crystal; symmetry; expt.; functional; bulk modulus B0 [GPa]
hexagonal Fe₂O₃; P-6m2, No. 187; Fe2O3 (hematite, R-3c): bulk modulus 228 GPa (diamond-anvil XRD); r2SCAN+U; 87
InIr2O6; P21/m; -; DFT-r2SCAN; 196
hexagonal Fe₂Ti; P6₃/mmc, No. 194; -; DFT-r2SCAN; 147
tetragonal B₂Fe₅V₁₂; P4/mbm, No. 127; -; DFT-r2SCAN; 173
trigonal Co₃O₇Pt₂; P-3c1, No. 165; -; DFT-r2SCAN; 216
trigonal GeLi₂Mn₃O₆; P-31m, No. 162; -; r2SCAN+U; 111
tetragonal Fe₃GaIr₄; P4₂/mmc, No. 131; -; DFT-r2SCAN; 255
monoclinic FeMnO₃; Cc, No. 9; -; r2SCAN+U; 189
szmikite (MnSO₄·H₂O); -; -; r2SCAN+U; 47
trigonal CaCo₂P₂; P-3m1, No. 164; -; DFT-r2SCAN; 116
pucherite (BiO₄V); -; BiO4V (C2/c): bulk modulus 150 GPa; DFT-r2SCAN; 89
orthorhombic CuNiSi₂V₂; Pmn2₁, No. 31; -; DFT-r2SCAN; 160